With r2SCAN, we obtain for the H_i defect in Ni6Sn5 (space group C2/c) a binding energy of a single interstitial H atom of -0.34 eV, a ΔV on adding one H atom of 3.8 Å3 and a change in total magnetic moment of the cell on adding one H atom of 0.00 μB.
With r2SCAN, we obtain for the H_i defect in ScW2B4 (space group Immm) (remark: in a cell of 28 atoms) a binding energy of a single interstitial H atom of -1.51 eV and a ΔV on adding one H atom of 2.9 Å3.
With r2SCAN, we obtain for the H_i defect in BaPd (space group P63/mmc) (remark: in a cell of 24 atoms) a binding energy of a single interstitial H atom of 0.45 eV and a ΔV on adding one H atom of -28.7 Å3.
Calculations on the H_i defect in Zn19Hf3Zr16NbN40 (space group Cm) with r2SCAN yield a binding energy of a single interstitial H atom of 2.31 eV, a ΔV on adding one H atom of 0.5 Å3 and a change in total magnetic moment of the cell on adding one H atom of 0.00 μB.